Computed values

Within hybrid DFT (HSE06), MgCd4O5 [I4/m] (+2% uniaxial strain along [100], other dimensions held) (remark: doubtful: two programs disagree under PBEsol) is found to have an elastic strain energy of 2.897 meV per atom.
Within HSEsol, SrCuMnGe<sub>2</sub> [I-4m2, tetragonal] (ε_[001] = +2%, uniaxial) (remark: doubtful) is found to have an elastic strain energy of 2.355 meV per atom and a longitudinal stress in uniaxial tension (+) or compression (−) of 1.863 GPa.
Within DFT (PBEsol), LaBiS [P4/nmm, tetragonal] ((001) biaxial strain, ε = -2.4%) is found to have an elastic strain energy of 20.96 meV per atom and a mean biaxial stress (tension positive) of -5.319 GPa.
HfSe3 [P21/m] (+2% uniaxial strain along [100]) was studied in rev-vdW-DF2, where its elastic strain energy equals 2.586 meV per atom and its longitudinal stress in uniaxial tension (+) or compression (−) equals 1.805 GPa.
Within DFT (r2SCAN), BeHg<sub>3</sub>S<sub>4</sub> [P-43m, cubic] ((001) biaxial strain, ε = +1.2%) is found to have an elastic strain energy of 1.238 meV per atom and a mean biaxial stress (tension positive) of 0.756 GPa.
CuAl2-type AgIn<sub>2</sub> (ε_[001] = -1.5%, uniaxial) was studied in HISS (remark: doubtful: the k-mesh, or the interpolation on it, may be too coarse), where its elastic strain energy equals 0.897 meV per atom and its longitudinal stress in uniaxial tension (+) or compression (−) equals -1.301 GPa.
Within MACE-MPA-0 (machine-learned potential), BaCaMnCoO<sub>5</sub> [I4/mmm, tetragonal] (ε_[001] = +1%, uniaxial) is found to have an elastic strain energy of 0.493 meV per atom and a longitudinal stress in uniaxial tension (+) or compression (−) of 1.198 GPa.
Within SevenNet-l3i5 (machine-learned potential), Cu<sub>3</sub>AuS<sub>2</sub> [R32, rhombohedral] (ε_[0001] = +3%, uniaxial) is found to have an elastic strain energy of 1.621 meV per atom and a longitudinal stress in uniaxial tension (+) or compression (−) of 0.798 GPa.
LiAgB<sub>2</sub>S<sub>4</sub> [I-4, tetragonal] (shear strain of +2.25% between the [110] and [001] directions) was studied in DFT (PBEsol), where its elastic strain energy equals 1.129 meV per atom and its shear stress component equals 1.071 GPa.
Within hybrid DFT (HSE06), bismuth dioxide [C2/c, monoclinic] (+3% (100) biaxial strain, out-of-plane dimension fixed) (remark: doubtful: two programs disagree under PBEsol) is found to have an elastic strain energy of 14.81 meV per atom.
isoferroplatinum (FePt<sub>3</sub>) ((001) biaxial strain, ε = -1.6%) was studied in MEAM (force field) (remark: not the ground state), where its elastic strain energy equals 5.840 meV per atom and its mean biaxial stress (tension positive) equals -4.315 GPa.
TiPd<sub>2</sub> [I4/mmm, tetragonal] (ε_[100] = +3%, uniaxial) was studied in MEAM (force field), where its elastic strain energy equals 2.199 meV per atom and its longitudinal stress in uniaxial tension (+) or compression (−) equals 1.200 GPa.